Compound	Functional	Shortest bond from adsorbate C to surface Ru [Å]	Shortest bond from adsorbate H to surface Ru [Å]	Longest C-H bond length within the adsorbate [Å]	C-C bond length within the adsorbate [Å]
Ru(101̄1) with adsorbed CH₂CH	rev-vdW-DF2	2.04	1.93	1.17	1.43